Relaxed structures from a DFT study of the aqueous half-reaction [Cu(NH3)5(H2O)]³⁺ + e⁻ ⇌ [Cu(NH3)5]²⁺ + H2O

They can include metastable forms and fragments. Learned potentials proposed many of the starting structures.

A dissolved species (1 Cu, 17 H, 5 N and 1 O atoms, charge +3, singlet), relaxed in B3LYP-D4 in a continuum of water:
24
pbc="F F F"
Cu -0.018 0.005 -0.015
N -0.257 1.424 -1.287
H -1.12 1.946 -1.096
H 0.546 2.061 -1.215
H -0.316 1.074 -2.249
N 0.794 -1.067 -1.412
H 0.111 -1.23 -2.161
H 1.122 -1.98 -1.081
H 1.6 -0.563 -1.8
N 0.368 -1.361 1.281
H 0.121 -2.286 0.913
H 1.373 -1.342 1.495
H -0.154 -1.226 2.153
N -0.524 1.197 1.431
H -0.77 2.139 1.11
H 0.261 1.283 2.087
H -1.333 0.81 1.93
N -2.173 -0.828 -0.357
H -2.165 -1.753 -0.794
H -2.697 -0.93 0.516
H -2.741 -0.23 -0.962
O 2.334 0.976 0.277
H 2.53 1.477 1.084
H 3.107 0.404 0.153

A dissolved species (1 Cu, 15 H and 5 N atoms, charge +3, singlet), relaxed in B3LYP-D4 in a continuum of water:
21
pbc="F F F"
Cu 0.249 0.124 -0.063
N 0.919 -1.41 -0.982
H 1.842 -1.205 -1.385
H 1.006 -2.212 -0.346
H 0.278 -1.681 -1.738
N -0.291 1.726 0.827
H 0.482 2.404 0.829
H -1.104 2.151 0.366
H -0.554 1.52 1.798
N 1.335 -0.39 1.49
H 1.286 0.281 2.263
H 1.012 -1.3 1.841
H 2.319 -0.476 1.209
N -0.182 0.986 -1.775
H 0.372 1.846 -1.874
H 0.009 0.394 -2.59
H -1.178 1.232 -1.791
N -1.697 -0.873 0.415
H -1.826 -0.977 1.425
H -1.783 -1.809 0.01
H -2.494 -0.331 0.071

A dissolved species (1 Cu, 17 H, 5 N and 1 O atoms, charge +3, singlet), relaxed in B3LYP-D4 in a continuum of water:
24
pbc="F F F"
Cu 0.008 0.014 0
N -1.463 -1.214 0.086
H -2.26 -0.885 -0.47
H -1.789 -1.329 1.053
H -1.159 -2.126 -0.276
N -1.268 1.647 1.088
H -0.755 2.514 1.263
H -2.1 1.909 0.553
H -1.605 1.324 2
N 1.52 1.189 -0.127
H 1.849 1.479 0.8
H 1.281 2.039 -0.65
H 2.279 0.697 -0.613
N 0.762 -0.72 1.638
H 1.742 -0.98 1.479
H 0.722 -0.014 2.382
H 0.269 -1.556 1.966
N -0.514 0.502 -1.809
H -0.948 -0.29 -2.296
H -1.188 1.276 -1.775
H 0.292 0.797 -2.371
O 1.455 -1.732 -1.14
H 1.572 -2.592 -0.709
H 1.298 -1.948 -2.073

A dissolved species (1 Cu, 17 H, 5 N and 1 O atoms, charge +3, singlet), relaxed in B3LYP-D4 in a continuum of water:
24
pbc="F F F"
Cu -0.024 -0.003 0.01
N -0.95 -0.282 -1.649
H -0.252 -0.428 -2.39
H -1.563 -1.103 -1.599
H -1.533 0.525 -1.897
N 0.219 -1.919 0.23
H 1.208 -2.123 0.412
H -0.06 -2.457 -0.597
H -0.339 -2.247 1.027
N 1.01 0.274 1.602
H 0.907 -0.502 2.264
H 0.722 1.132 2.086
H 2 0.354 1.337
N 0.057 1.896 -0.396
H 0.398 2.03 -1.355
H -0.881 2.305 -0.318
H 0.685 2.412 0.229
N -2.018 0.125 1.215
H -2.122 -0.648 1.878
H -2.079 0.985 1.767
H -2.85 0.106 0.62
O 2.173 -0.13 -1.257
H 2.569 -0.914 -1.667
H 2.724 0.611 -1.552

A dissolved species (1 Cu, 17 H, 5 N and 1 O atoms, charge +3, triplet), relaxed in B3LYP-D4 in a continuum of water:
24
pbc="F F F"
Cu 0.036 -0.017 0.038
N -1.04 0.327 -1.664
H -0.822 -0.366 -2.386
H -2.043 0.279 -1.456
H -0.829 1.26 -2.031
N 1.009 -1.637 -0.803
H 0.361 -2.377 -1.087
H 1.562 -1.374 -1.624
H 1.645 -2.02 -0.098
N -1.389 -1.335 0.742
H -1.868 -1.808 -0.03
H -0.936 -2.054 1.315
H -2.101 -0.877 1.319
N -0.919 1.587 0.918
H -0.74 2.459 0.411
H -0.577 1.698 1.876
H -1.934 1.449 0.955
N 1.582 1.181 -0.623
H 2.465 0.843 -0.228
H 1.469 2.161 -0.349
H 1.664 1.147 -1.644
O 1.148 -0.345 1.792
H 0.614 -0.617 2.559
H 1.642 0.435 2.099

A dissolved species (1 Cu, 17 H, 5 N and 1 O atoms, charge +3, triplet), relaxed in B3LYP-D4 in a continuum of water:
24
pbc="F F F"
Cu 0.026 0.048 0.015
N 1.859 -0.364 -0.844
H 1.843 -0.284 -1.865
H 2.554 0.299 -0.486
H 2.176 -1.309 -0.607
N -1.726 0.554 0.988
H -2.428 0.941 0.35
H -1.534 1.26 1.706
H -2.139 -0.26 1.453
N -0.559 -1.902 -0.191
H -0.141 -2.302 -1.036
H -0.268 -2.461 0.616
H -1.579 -1.956 -0.276
N -0.832 0.446 -1.819
H -0.732 1.444 -2.029
H -1.83 0.217 -1.824
H -0.385 -0.085 -2.572
N 0.875 -0.314 1.866
H 1.241 0.573 2.223
H 0.194 -0.676 2.54
H 1.649 -0.982 1.814
O 0.671 2.041 0.192
H 1.101 2.391 -0.608
H -0.035 2.681 0.393

A dissolved species (1 Cu, 17 H, 5 N and 1 O atoms, charge +3, triplet), relaxed in B3LYP-D4 in a continuum of water:
24
pbc="F F F"
Cu 0.015 0.049 0.019
N 1.847 -0.369 -0.842
H 2.118 -1.344 -0.679
H 1.849 -0.207 -1.853
H 2.57 0.227 -0.427
N -1.73 0.566 0.996
H -2.48 0.839 0.355
H -1.543 1.359 1.618
H -2.075 -0.208 1.572
N -0.586 -1.9 -0.139
H -1.603 -1.944 -0.251
H -0.15 -2.336 -0.958
H -0.325 -2.434 0.695
N -0.815 0.406 -1.836
H -1.835 0.318 -1.825
H -0.451 -0.244 -2.539
H -0.58 1.359 -2.131
N 0.877 -0.276 1.871
H 1.216 0.625 2.221
H 0.207 -0.651 2.548
H 1.67 -0.922 1.825
O 0.591 2.065 0.181
H 1.331 2.323 -0.395
H -0.117 2.701 -0.026

A dissolved species with 12 outer waters (1 Cu, 41 H, 5 N and 13 O atoms, charge +3, triplet), relaxed in B3LYP-D4 in a continuum of water:
60
pbc="F F F"
Cu -0.149 1.099 0.458
N -1.504 1.212 -1.081
H -1.542 0.315 -1.589
H -2.437 1.403 -0.687
H -1.251 1.959 -1.732
N 0.669 -0.606 -0.357
H -0.014 -1.36 -0.421
H 1.014 -0.409 -1.299
H 1.449 -0.946 0.207
N -1.537 0.019 1.551
H -1.654 -0.935 1.201
H -1.262 -0.034 2.534
H -2.448 0.486 1.489
N -0.915 2.837 1.281
H -0.867 3.61 0.602
H -0.342 3.074 2.094
H -1.884 2.737 1.589
N 1.207 2.239 -0.61
H 2.045 2.405 -0.049
H 0.788 3.146 -0.853
H 1.484 1.756 -1.474
O 1.202 1.026 2.031
H 0.986 0.289 2.67
H 2.118 0.805 1.715
O -1.656 -1.487 -2.325
H -0.824 -1.66 -2.839
H -2.384 -1.632 -2.948
O 2.044 0.438 -2.925
H 2.168 0.998 -3.705
H 2.933 0.387 -2.483
O -4.053 1.183 0.401
H -4.341 0.239 0.344
H -4.864 1.706 0.481
O 0.192 -3.069 1.866
H -0.534 -2.952 1.211
H 0.058 -3.95 2.247
O 4.341 0.405 -1.503
H 4.116 0.314 -0.546
H 4.973 -0.307 -1.684
O 2.832 -2.444 1.255
H 3.117 -2.976 0.497
H 1.904 -2.722 1.436
O -0.429 4.723 -0.973
H -0.085 5.621 -0.853
H -1.08 4.8 -1.688
O -4.544 -1.514 0.274
H -3.664 -1.956 0.282
H -5.01 -1.868 1.046
O -1.992 -2.726 0.068
H -2.217 -3.663 -0.044
H -1.858 -2.377 -0.852
O 3.623 0.16 1.161
H 4.356 0.331 1.772
H 3.415 -0.805 1.252
O 0.669 -1.834 -3.69
H 1.243 -1.069 -3.443
H 1.17 -2.622 -3.431
O 0.732 -1.045 3.657
H 0.042 -0.962 4.333
H 0.451 -1.793 3.078

A dissolved species with 12 outer waters (1 Cu, 41 H, 5 N and 13 O atoms, charge +3, singlet), relaxed in B3LYP-D4 in a continuum of water:
60
pbc="F F F"
Cu 0.826 0.417 -0.04
N 1.028 1.82 -1.343
H 0.214 2.455 -1.319
H 1.893 2.32 -1.062
H 1.124 1.42 -2.289
N 2.001 -0.698 -1.071
H 1.872 -0.517 -2.082
H 1.781 -1.683 -0.876
H 2.976 -0.489 -0.794
N 1.039 -0.804 1.443
H 1.029 -1.768 1.08
H 1.923 -0.621 1.926
H 0.249 -0.702 2.097
N -0.091 1.635 1.127
H -0.62 2.332 0.576
H 0.614 2.109 1.718
H -0.743 1.091 1.709
N -1.116 -0.472 -0.872
H -1.006 -1.424 -1.222
H -1.852 -0.502 -0.166
H -1.478 0.086 -1.647
O 3.44 2.759 -0.049
H 3.051 2.819 0.85
H 3.902 1.893 -0.061
O 4.612 0.184 -0.142
H 5.399 0.097 -0.704
H 4.89 -0.149 0.727
O 1.272 0.163 -3.72
H 1.824 0.204 -4.515
H 0.477 -0.367 -3.962
O -1.659 -0.497 2.512
H -1.803 -0.565 3.485
H -1.737 -1.416 2.152
O -1.391 3.308 -0.833
H -2.257 2.84 -0.965
H -1.596 4.252 -0.765
O -3.813 0.807 1.431
H -3.038 0.325 1.816
H -4.568 0.213 1.558
O 0.677 -3.267 -0.092
H 1.18 -4.075 0.09
H 0.281 -3.394 -0.995
O -1.718 -2.981 1.356
H -1.819 -3.722 1.971
H -0.864 -3.146 0.892
O -0.978 -1.385 -4.125
H -1.171 -1.636 -5.042
H -1.772 -0.914 -3.823
O -0.441 -3.604 -2.53
H -1.28 -4.082 -2.446
H -0.651 -2.819 -3.088
O 2.173 2.855 2.486
H 2.119 3.737 2.886
H 2.617 2.307 3.152
O -3.682 1.886 -1.061
H -3.726 1.424 -0.186
H -3.598 1.18 -1.719
O -2.104 -0.665 5.232
H -2.617 0.087 5.568
H -1.294 -0.663 5.767
